Simulation summary

Compound & System & Functional & Remark & Kinematic threshold energy E$_{th}$ of incident H ions for any lasting lattice damage [eV] & Kinematic threshold energy E$_{th}$ of incident He ions for any lasting lattice damage [eV] & Kinematic threshold energy E$_{th}$ of incident B ions for any lasting lattice damage [eV] & Kinematic threshold energy E$_{th}$ of incident F ions for any lasting lattice damage [eV] & Kinematic threshold energy E$_{th}$ of incident Ar ions for any lasting lattice damage [eV] & Kinematic threshold energy E$_{th}$ of incident As ions for any lasting lattice damage [eV] \\
\hline
GaInO$_{4}$Zn & oxygen recoil atom, layered, Ga/Zn-ordered, axes b < a < c, PKA bonded to 1 Ga and 3 In, 182-atom supercell, 0 K, recoil ~3° off [$\bar{1}$00], 28° from the closest bond direction, impact parameter 1.1 Å to the In atom 2.0 Å ahead & r²SCAN molecular dynamics & this method missed its lab check in oxides; may be off, as a trajectory didn't conserve energy well; may depend on the k-points and the cell's size; from the kinematics of one head-on collision with a free atom & 96.8 & 33.7 & 22.4 & 21.8 & 26.4 & 37.2 \\